First-principles data

H_i in a-InGaZnO4 (quench rate 3 K/ps), Δμ = 0 relative to ½H2, EF = CBM, sample 4 with 168 atoms
functional: HSE
remark: a learned potential made the glass; not checked against measurements
ΔEf of the most stable configuration among the sites, q = +1: -0.91 eV
energy of formation at the most favourable site (charge -1, only the hydride included at -1): 0.94 eV
ΔEf of OH adjacent to two trapped electrons at its lowest-energy site (q = -1): 0.57 eV

oxygen vacancy in amorphous In–Zn–O (In:Zn = 5:1), Δμ = 0 relative to ½O2, EF = CBM, sample 1 with 174 atoms
functional: HSE
remark: a learned potential made the glass; not checked against measurements
ΔEf of the most stable configuration among the sites, q = +2: 1.14 eV
ΔEf of the most stable configuration among the sites, q = 0: 1.98 eV

an O vacancy in amorphous In-Ga-Zn oxide (In:Ga:Zn = 1:3:6), 154-atom sample no. 2, Fermi level at the conduction band minimum, against ½O2
functional: HSE06 (relaxed in HSE06)
remark: a learned potential made the glass; not checked against measurements
ΔEf of the most stable configuration among the sites, q = 0: 2.63 eV

interstitial H in amorphous In-Ga-Zn-O with an In:Ga:Zn atomic ratio of 2:1:2, Δμ = 0 relative to ½H2, EF = CBM, sample 5 with 161 atoms
functional: HSE
remark: a learned potential made the glass; not checked against measurements; the trap may ionise in a larger cell; includes a lasting rearrangement of the glass
ΔEf of OH adjacent to two trapped electrons at its lowest-energy site (q = -1): 0.40 eV